Simulation summary

MACE-MPA-0 (machine-learned potential) run on HfPdSi (Pnma) finished: ΔEf = -0.96 eV/atom
DFT-LDA run on cubic RhAl3 (Pm-3m, cubic) finished: density of states N(E) averaged over approximately EF ± 0.2 eV = 0.320 states/eV per atom